Ga2PAs [P21/m]; LDA; CBM effective mass: 0.18 m0
Cu2GeSSe2 [Cmc21]; BLYP (remark: doubtful: the gap is so narrow that the bands may be inverted); CBM effective mass: 0.07 m0